Simulation summary

1. C6H4KN3O3S (P212121): r2SCAN+rVV10 shifted to the HSE06 gap refractive index at long wavelengths 1.81, electronic permittivity 3.26, refractive index at 589 nm 1.86, birefringence at long wavelengths 0.268, birefringence at 589 nm 0.295, Abbe number 22
2. FeLaSn (P4/nmm, #129): r²SCAN mean Bader basin volume (La) 25.9 Å³, mean Bader basin volume (Fe) 16.6 Å³, mean Bader basin volume (Sn) 33.9 Å³
3. Ag₅Cu₂La₅ (C2/m, #12): r²SCAN width of hyperbolic range 0.00 eV, mean interband ε2 from 800 to 2500 nm 45
4. AcB₂MoO₆ (R3̄, #148): r2SCAN + SOC spin magnetisation 0.28 T